First-principles data

With r2SCAN, we obtain for the zirconium molybdenum oxide ZrMo2O5 in P-1 a theoretical band gap E_g of 0.51 eV.

With r2SCAN+U, we obtain for rhombohedral FeF3 in R-3c a theoretical band gap E_g of 4.15 eV.